DFT results

When N on O's site in wurtzite ZnO [P63mc] (net spin 1 μB at charge 0 and 0 μB at charge -1) is calculated with r2SCAN (remark: this level is far from its measurements; such values missed their lab check), the relaxation energy (charge 0, from the geometry of charge -1) is 0.44 eV, the Huang Rhys factor (charge 0, from the geometry of charge -1) is 13, the effective phonon energy (charge 0, along the 0/-1 configuration coordinate) is 23 meV, the relaxation energy (charge -1, from the geometry of charge 0) is 0.52 eV, the Huang Rhys factor (charge -1, from the geometry of charge 0) is 16 and the effective phonon energy (charge -1, along the 0/-1 configuration coordinate) is 25 meV.

When a freestanding [110]-oriented nanowire, 1 nm in diameter, of cubic CoSi (cobalt monosilicide) [#198] (wire stoichiometry Co23Si23, 46 atoms in the 1D unit cell, temperature 300 K, axial current flow) is calculated with RPBE on rescaled r²SCAN geometries (remark: not checked against measurements; a lower magnetic state may have been missed), the ballistic conductance is 2.21 G₀, the ballistic conductance per cross-sectional area is 0.212 ×10¹⁵ S/m², the ratio to the bulk's ballistic conductance per area is 2.81, the ratio to the bulk's conductivity (at the same constant relaxation time) is 1.66 and the share of the ballistic conductance in the majority spin channel is 58 %.

When the reaction MoO2Br2 → MoO2Br* + Br* at a full inhibitor layer of acetylacetone (enol) (bound by Hacac + OH* → C5H7O2* + H2O; 3.6 per nm²), less one molecule per cell, on amorphous Al2O3 with 7.2 OH per nm² (1.11 nm² cell, gas at 10 Pa) is calculated with transition-state theory on ωB97M-V//r²SCAN+rVV10 (remark: not checked against measurements; from a constrained structure, not a true saddle; one patch of a glass that a learned potential made; the slab has a lower form; with estimated vibrations), the log10 of the rate constant of the reaction from the adsorbed state in s⁻¹ (400 °C) is 4.2.

When the gas-phase reaction Sn(allyl)Me3 → SnMe3 + allyl is calculated with CCSD(T)//PBE0-D3(BJ) (remark: not checked against measurements; the program warned about an electronic state), the bond dissociation enthalpy at 298 K is 235.7 kJ/mol.